Computed values

bare Pt(111) surface, surface Pt atom (bonded to 9 Pt, and to O of the adsorbate; 0.1 Å above the adsorbate-free surface's top heavy atom; one of 3 alike) beside the adsorbed product of the step OH* → O* + H* (earlier: OH is adsorbed alone), coverage 0.94 per nm²; r2SCAN+rVV10 (remark: the program warned about the relaxation's electronic state; the product may have lower forms); min. Pt-Pt bond distance 2.71 Å; max. Pt-Pt bond distance 2.97 Å; bond length between surface Pt and adsorbate O 2.03 Å